DFT results

| compound | space group | case | theory | remark | magnetic moment [μB per atom] |
|---|---|---|---|---|---|
| ferropseudobrookite (FeTi2O5) | - | (001) surface plane, 10.0 Å slab | GGA-PBEsol | - | 0.50 |
| TiMnSb | Pnma, No. 62 | - | TASK | doubtful | 0.66 |
| VP2S6 | R3, No. 146 | two-dimensional crystal, layer count 2 | TASK | - | 0.11 |
| Fe4ZnGa | C2/m, No. 12 | - | HSE | - | 1.72 |
| Fe2P2O7 | P21/c, No. 14 | - | GAM | - | 0.73 |
| La3RhNi2Sn3 | - | thin film exposing the (10-10) face, thickness ≈ 13 Å, indices referred to the ordered cell, Pr substituted for the outermost La | GGA-PBEsol | - | 0.26 |
| Mn2B | I4/mcm, No. 140 | (100) surface plane, 5.0 Å slab | GGA-PBEsol | - | 0.83 |
| CeMn2Si2 | I4/mmm | - | GGA-PBEsol | - | 0.73 |
| CoPd3 | P4/mmm, No. 123 | (110) surface plane, 7.6 Å slab | GGA-PBEsol | - | 0.75 |
| NdCo2As2 | I4/mmm, No. 139 | - | HSE | - | 0.99 |
| AgCoF4 | Cmmm, No. 65 | (010) surface plane, 14.5 Å slab | r²SCAN | not the ground state | 0.67 |
| Fe2Nb2O7 | C2/m, No. 12 | - | GGA-PBEsol | - | 0.73 |
| WFe5Al4 | P4/mmm, No. 123 | (101) surface plane, 11.3 Å slab | BEEF-vdW | - | 0.35 |
| CrMnAl2 | P4mm | (110) surface, 4.1 Å film | GGA-PBEsol | doubtful | 0.04 |
| SrNiTeO6 | P312 | (11-20) surface, 5.0 Å film | r²SCAN+rVV10 | - | 0.22 |
| NiTa2F12 | P-1, No. 2 | - | r²SCAN | - | 0.13 |